Q: What does DFT-r2SCAN give for monoclinic GdIrO6Sr2 (No. 12)?
A: The size of the spin moment per gadolinium atom with spin-orbit interaction included is 6.77 μ_B, the size of the spin moment per iridium atom with spin-orbit interaction included is 0.76 μ_B and the net spin moment μS from a spin-orbit calculation is 5.19 μB per formula unit.

Task: estimate the DFT-r2SCAN result for PbCu2F6 (C2/m).
Answer: size of the spin moment per copper atom with spin-orbit interaction included 0.77 μ_B

Q: What does r2SCAN+U+rVV10 give for TlNiRuCl6 (P312)?
A: The size of the spin moment per nickel atom with spin-orbit interaction included is 1.66 μ_B and the size of the spin moment per ruthenium atom with spin-orbit interaction included is 0.69 μ_B.

Task: estimate the DFT-r2SCAN result for YbNi2Si2 (I4/mmm).
Answer: size of the spin moment per ytterbium atom with spin-orbit interaction included 0.16 μ_B